Crystal, System, Theory, Remark, ²⁹Si isotropic hyperfine coupling constant [MHz], ²⁹Si anisotropic hyperfine parameter b (with A∥ = a + 2b) [MHz]
elemental silicon-I, "Al substitutional complexed with an In substitutional, charge -1, spin 1/2, about C3v symmetry, nucleus: Si with 4 Si at 2.35 to 2.36 Å, 7.92 Å from the atom with the most spin, mean of 3 alike", PBEsol on HSE06 geometries, the isotropic part lacks core polarization, -11.5, -1.66
4H-carborundum, "N interstitial defect, 4H polytype, charge 0, spin 1/2, about Cs symmetry, nucleus: Si with 4 C at 1.79 to 1.88 Å, 1.79 Å from the atom with the most spin, mean of 2 alike", r²SCAN on HSE06 geometries, the isotropic part lacks core polarization, 37.3, 1.11